Simulation summary

Sr2CaHf2O7 (space group I4mm), on the lattice of Sr2CaTi2O7 by PBE+U → effective mass of electrons 0.46 m0
Ba₃Ti₂SnO₉ (space group #65) by GGA-PBE (remark: doubtful) → effective mass of electrons 1.30 m0
alpha-NaOH (space group Cmcm), +3% biaxial strain in the (001) plane by r²SCAN → effective mass of electrons 0.52 m0
In₄GaAs₂P₃ (space group #119) by GGA-PBEsol → effective mass of electrons 0.03 m0
GeSiO₄ (space group #65), at p = 3 GPa by GGA-PBEsol → effective mass of electrons 0.36 m0
Si₅GeN₈ (space group #6), under biaxial strain of -1.5% in the (001) plane by DFT-LDA → effective mass of electrons 0.83 m0
aurous bromide (space group #141), at p = 2 GPa by GGA-PBE (remark: doubtful: the result may have an error that comes from the set-up or the analysis) → effective mass of electrons 0.30 m0
LiInF₂ (space group #123) by GGA-PBE → effective mass of electrons 0.20 m0
In₂SbI, nanosheet by r²SCAN (remark: doubtful) → effective mass of electrons 0.10 m0
W₂Mo₂S₃Se₅ (space group #156), under biaxial strain of -3% in the (0001) plane, other dimensions fixed by PBE+D3(BJ) → effective mass of electrons 0.45 m0
Ge₂COS (space group #9), under biaxial strain of +1.5% in the (001) plane, other dimensions fixed by GGA-PBE → effective mass of electrons 0.37 m0
Ba₂SrHf₃O₉ (space group #123) by GGA-PBE → effective mass of electrons 0.48 m0
Hf2ZrSiO8 (space group Cmmm) by LAK → effective mass of electrons 1.09 m0
KSrCO₃F (space group #187) by GLLB-SC → effective mass of electrons 0.65 m0
MgCdGeSiO₆ (space group #146), under biaxial strain of -3% in the (0001) plane by r²SCAN → effective mass of electrons 0.35 m0
CdZn₃O₄ (space group #6) by r²SCAN → effective mass of electrons 0.14 m0
Cd₆Se₅Te (space group #8), under biaxial strain of -0.8% in the (100) plane by DFT-LDA (remark: doubtful: the gap is so narrow that the bands may be inverted) → effective mass of electrons 0.04 m0
cotunnite hafnium dioxide (space group #62), at p = 3 GPa by GGA-PBE → effective mass of electrons 0.90 m0
Al3B5N8 (space group Pmm2), at 0.5 GPa by GLLB-SC → effective mass of electrons 0.54 m0
Pb₂ZrSnO₆ (space group #160) by revPBE → effective mass of electrons 0.37 m0
laurionite (HPbOCl), +6.75% shear, axes [001] and [010] by DFT-LDA → effective mass of electrons 0.81 m0
KNa₇B₄O₁₀ (space group #1) by PBE+D3(BJ) → effective mass of electrons 0.52 m0
lanthanum scandium oxide (space group #156), at p = 4 GPa by revPBE → effective mass of electrons 1.03 m0
NaNbS2 (space group P63/mmc), -3% biaxial strain in the (10-10) plane by GGA-PBEsol (remark: doubtful) → effective mass of electrons 0.62 m0